First-principles data

When Ag atom occupying the N lattice site of a freestanding h-BN single layer is calculated with dielectric-dependent range-separated hybrid r2SCAN, the equilibrium charge state at midgap is 0.00 e, the highest thermodynamically stable charge state is 2 e and the lowest stable charge state is -1 e.